## Li4CrVTe2O12 in P1
DFT-r2SCAN results
absolute difference between majority- and minority-spin VBM energies: 1.50 eV
spin splitting between the conduction band edges: 0.00 eV

## C11H18EuI2N4O3 in P-1
r2SCAN+rVV10 results
absolute difference between majority- and minority-spin VBM energies: 1.84 eV
spin splitting between the conduction band edges: 0.19 eV